Simulation summary

ZnSi$_7$P$_2$ (P-4m2), carriers: electrons / HSE06 with spin-orbit coupling where it matters, at 300 K / electron density-of-states effective mass (HSE06): 1.30 m_e